Computed values

## AlPN2 (space group Pmma)
rev-vdW-DF2 results
average volume per atom: 11.7 Å3/atom